Simulation summary

Crystal, System, Method, Remark, Energy required to remove the Se atom to a free neutral atom at fixed defect charge +2 [eV], "Energy released on binding a free Se atom, with the Fermi level at the valence-band maximum of amorphous InGaZnO4 [eV]", "Selenium binding energy (positive when bound, relative to the free atom) for a midgap Fermi level in amorphous InGaZnO4 [eV]", "Binding energy of Se relative to a free Se atom (positive if bound), Fermi level at the CBM of amorphous InGaZnO4 [eV]"
defect complex of an oxygen vacancy and an added selenium atom near the a-SiO2/a-InGaZnO4 heterointerface (model 2), "depth in a-InGaZnO4 = 0.5 Å, relative to interface 1", r²SCAN, one site in one model; includes a wider rearrangement of the stack; a lower structure may be missing; not checked against measurements, 2.34, 2.34, 2.34, 3.83